crystal	symmetry	system	theory	remark	result
L12-ordered PtFe3	-	-	GGA-PBEsol	-	electronic DOS in a window of about ±0.2 eV centered on the Fermi energy 1.154 states/eV per atom; spin polarization near E_F -35.64 %; polycrystalline shear modulus in the Voigt-Reuss-Hill approximation 62.14 GPa; Hill-averaged Young's modulus 167.5 GPa; elastic modulus C11 220.8 GPa; elastic modulus C12 164.9 GPa
BaCaGa2Bi2	P2/m	+2.4% uniaxial strain along [100]	GGA-PBE	-	electronic DOS in a window of about ±0.2 eV centered on the Fermi energy 0.363 states/eV per atom
Hf2Ti3N5	I4/mmm	+0.75% uniaxial strain along [100]	r²SCAN	-	electronic DOS in a window of about ±0.2 eV centered on the Fermi energy 0.365 states/eV per atom
Os	P63/mmc	at 6 GPa	r²SCAN	-	electronic DOS in a window of about ±0.2 eV centered on the Fermi energy 0.550 states/eV per atom; average v_F 8.284 10⁵ m/s; orientationally averaged unscreened plasma frequency 8.727 eV; in-plane Drude plasma frequency 8.209 eV; Drude plasma energy ħω_p along the c axis 9.680 eV; orientation-averaged ρλ product 5.510 10⁻¹⁶ Ω m²
Ti2W3	Fmmm	-2.25% biaxial strain in the (010) plane	GGA-PBE	-	electronic DOS in a window of about ±0.2 eV centered on the Fermi energy 1.106 states/eV per atom; strain energy 18.67 meV per atom; average in-plane normal stress (+ tensile, − compressive) -8.053 GPa
SbAs	Pm-3m	-	r²SCAN	doubtful	electronic DOS in a window of about ±0.2 eV centered on the Fermi energy 0.653 states/eV per atom; average v_F 11.38 10⁵ m/s
NaCuAs	P63/mmc	on the lattice of NaAgAs	GGA-PBE	doubtful	electronic DOS in a window of about ±0.2 eV centered on the Fermi energy 0.494 states/eV per atom
delta-WN	P-6m2	-	GGA-PBE	-	electronic DOS in a window of about ±0.2 eV centered on the Fermi energy 0.519 states/eV per atom; average v_F 6.978 10⁵ m/s